Simulation summary

Within DFT (PBEsol), Si3Ge (P-4m2) is found to have a θD^el of 517.6 K. Within rVV10, an ultrathin sheet of MnSb2F12 (P-1, #2) (1L nanosheet) is found to have a highest spin moment of any atom of 4.145 Bohr magnetons. A (101) thin film of Th2Ag (ca. 9 Å thick, outermost silver exchanged for mercury) was studied in DFT (PBEsol), where its mean nearest-neighbour (NN) spacing equals 3.068 angstrom, its z_max − z_min of the atomic positions equals 7.421 angstrom and its separation between a replacement atom and the closest atom in the rest of the thin film equals 3.150 angstrom. The (010) surface of YInB2N4 (Cm) (5.8 Å film) was studied in DFT (PBE), where its specific surface energy equals 0.43 J/m². Within DFT (LDA), the (010) surface of VTiSi2 (Cmmm) (8.4 Å film) (remark: doubtful: the k-mesh, or the interpolation on it, may be too coarse) is found to have a mean density of states in a window of roughly ±0.2 eV centred on EF of 0.804 states/eV per atom. Within DFT (LDA), CaBi2Pb (P4/mmm) is found to have a mean density of states in a window of roughly ±0.4 eV centred on EF of 0.539 states/eV per atom. The (001) surface plane of scheelite-type ZrSiO4 (5.3-Å-thick slab) was studied in DFT (PBE), where its specific surface energy equals 0.84 J/m². The (100) surface plane of SrAuSi3 (I4mm, #107) (4.4-Å-thick slab) was studied in DFT (PBEsol), where its specific surface energy equals 0.88 J/m².